compound	case	functional	remark	closest Co(ads)–Si(surf) contact [Å]	closest Cl(ads)–Co(surf) contact [Å]	intra-adsorbate Co–N bond length [Å]	longest C-N bond length in the adsorbate [Å]	r(C–C) within the adsorbate [Å]	longest Co-Cl bond length in the adsorbate [Å]
Co(tmeda)Cl2 adsorbed on Co/Si-terminated CoSi(100) precovered with 3.8 I per nm²	1.56 nm² cell, tmeda: tetramethylethylenediamine	rev-vdW-DF2	the search may have missed a lower arrangement of the layer	2.46	2.23	2.13	1.49	1.51	2.33